{"formula": "KAs2", "sg": "C2/m, #12", "case": "barium substituting for potassium, 1/12 substitution", "xc": "SOGGA", "remark": "doubtful: it includes the strain energy of another functional's geometry", "substitution energy [eV]": -0.5}
{"formula": "Ca3MnN3", "sg": "Cmcm, #63", "case": "oxygen substituting for nitrogen (5-fold site), 1/12 substitution", "xc": "r²SCAN+rVV10", "substitution energy [eV]": -3.0}
{"formula": "BaInBi4", "sg": "F-43m, #216", "case": "magnesium substituting for indium, 1/4 substitution", "xc": "HSE06", "remark": "doubtful: it includes the strain energy of another functional's geometry", "substitution energy [eV]": 0.4}
{"formula": "ordered Sn0.25Ge0.75O2", "sg": "C2/m, #12", "case": "iron substituting for germanium (site 2 of 2), 1/9 substitution", "xc": "r2SCAN", "remark": "doubtful: two programs disagree under PBEsol", "substitution energy [eV]": 1.7}
{"formula": "La2Cu3MnGe4", "sg": "C222", "case": "In substituting for Ge (site 1 of 3), 1 in 12", "xc": "HSE06", "remark": "doubtful: it includes the strain energy of another functional's geometry", "substitution energy [eV]": 0.3}
{"formula": "rhombohedral Sb", "case": "copper on a lattice site, 1/32 substitution", "xc": "PBEsol", "substitution energy [eV]": 1.1}
{"formula": "ordered GaAs0.5Sb0.5", "sg": "Pmn2_1, #31", "case": "aluminum substituting for gallium (site 3 of 4), 1/16 substitution", "xc": "vdW-DF2", "remark": "doubtful: it includes the strain energy of another functional's geometry", "substitution energy [eV]": -0.6}
{"formula": "Pd5AgSi", "sg": "P4/mmm, #123", "case": "lead substituting for silver, 1/4 substitution", "xc": "PET-MAD-S 1.6 (machine-learned potential)", "substitution energy [eV]": -1.2}
{"formula": "V2PtSi2", "sg": "P4/mbm", "case": "Mo substituting for V, 1 in 12", "xc": "PBEsol", "substitution energy [eV]": 0.6}
{"formula": "FeRhNi6", "sg": "P4/mmm", "case": "Co substituting for Fe, 1 in 4", "xc": "r2SCAN", "remark": "doubtful: it includes the strain energy of another functional's geometry", "substitution energy [eV]": 0.4}
{"formula": "K2PdF4", "sg": "P4/mmm, #123", "case": "oxygen substituting for fluorine, 1/16 substitution", "xc": "SevenNet-l3i5 (machine-learned potential)", "substitution energy [eV]": 2.6}
{"formula": "Mg3Cd3S2Se4", "sg": "P3m1, #156", "case": "bromine substituting for sulfur (next to 4 Mg), 1/8 substitution", "xc": "PBEsol", "remark": "doubtful", "substitution energy [eV]": 1.3}
{"formula": "BaPtSn3", "sg": "I4mm, #107", "case": "antimony substituting for tin (8-fold site), 1/15 substitution", "xc": "r²SCAN+SOC", "remark": "doubtful: it includes the strain energy of another functional's geometry", "substitution energy [eV]": 0.0}
{"formula": "Pd5Ag7Sn3Sb", "sg": "Pm, #6", "case": "lead substituting for silver (site 6 of 7), 1/14 substitution", "xc": "SOGGA", "remark": "doubtful: it includes the strain energy of another functional's geometry", "substitution energy [eV]": 0.8}
{"formula": "B2 PdAl", "case": "germanium substituting for aluminum, 1/16 substitution", "xc": "HSE06", "remark": "doubtful: it includes the strain energy of another functional's geometry", "substitution energy [eV]": 1.5}
{"formula": "ZnC2O4", "sg": "P21/c", "case": "Hg substituting for Zn, 1 in 6", "xc": "PET-OMat-S (machine-learned potential)", "remark": "doubtful: it includes the strain energy of another functional's geometry", "substitution energy [eV]": 2.6}